DFT results

DFT (PBEsol) predicts that In$_{3}$AlSbAs$_{3}$ (Pmm2) (pressurized to 2 GPa) (remark: without LO-TO splitting) has a highest-frequency Γ mode without LO–TO splitting of 340 cm⁻¹. HSE06 hybrid DFT gives MnPd5 (P-62m) (+2.25% shear strain between [1-100] and [11-20]) (remark: not the ground state) a theoretical band gap of 0.00 eV. PET-OMat-S (machine-learned potential) predicts that TiNbRuAl$_{5}$ (P4/mmm) has a stiffness matrix element C44 of 67.39 GPa, a Poisson's ratio (Hill) of 0.279, an aggregate compressional wave velocity V$_{P}$ of 6.406 km s⁻¹, a shear sound speed (polycrystalline) of 3.547 km s⁻¹ and an elastic-constant Debye temperature T$_{D}$ of 471.2 K. HSE06 hybrid DFT gives VC$_{2}$ (P6/mmm) (same cell size and shape as VB$_{2}$) an average DOS within approximately ±0.2 eV of the Fermi level of 0.386 states/eV per atom, a spin polarization around the Fermi energy of 30.27 % and a maximum site-projected spin moment of 1.607 μ_B. HSE06 hybrid DFT predicts that Pd$_{4}$Ag (C2/m) has an average DOS within approximately ±0.4 eV of the Fermi level of 1.007 states/eV per atom. DFT (PBEsol) predicts that Mo$_{4}$N$_{3}$ (Cmmm) has a volume per atom of 10.7 A^3/atom. DFT (PBEsol) predicts that Nb$_{3}$TiMo$_{4}$ (P4/mmm) has an average DOS within approximately ±0.2 eV of the Fermi level of 0.897 states/eV per atom, a polycrystalline shear modulus in the Voigt-Reuss-Hill approximation of 66.66 GPa, a Young's modulus (Voigt–Reuss–Hill average) of 181.6 GPa, a stiffness matrix element C11 of 360.1 GPa, a stiffness matrix element C12 of 148.2 GPa and a stiffness matrix element C13 of 151.1 GPa. PBEsol+SOC predicts that vanadium digermanide (P6$_{2}$22) has an average DOS within approximately ±0.2 eV of the Fermi level of 0.627 states/eV per atom. DFT (PBEsol) predicts that K$_{3}$Ta$_{2}$BiO$_{9}$ (P$\bar{3}$m1) (remark: without LO-TO splitting) has a highest-frequency Γ mode without LO–TO splitting of 870 cm⁻¹. r2SCAN meta-GGA gives FrRuCl4F2 (P-1) (remark: not the ground state; doubtful) a harmonic average of the effective mass of holes over crystal directions of 4.470 m0. HSE06+BSE gives silver tantalate (Pm$\bar{3}$m) a refractive index at λ = 589 nm from the Bethe–Salpeter equation of 2.473. HSE06 hybrid DFT predicts that Pb$_{4}$CGe$_{3}$ (P$\bar{4}$m2) ((001) plane strained biaxially by +3%) (remark: without LO-TO splitting) has a highest-frequency Γ mode without LO–TO splitting of 379 cm⁻¹. DFT (PBEsol) gives MgLaCu$_{2}$Al (I$\bar{4}$m2) an average DOS within approximately ±0.2 eV of the Fermi level of 0.821 states/eV per atom. DFT (PBEsol) gives BaRhCoP$_{2}$ (I$\bar{4}$m2) a bulk modulus B$_{0}$ of 95 GPa. DFT (PBEsol) predicts that Mg$_{2}$CuGa$_{3}$ (Pmm2) has an E$_{f}$ of -0.14 eV/atom. HSE06 hybrid DFT gives Sc4Ga3N7 (R3m) a theoretical minimum direct band gap of 2.340 eV.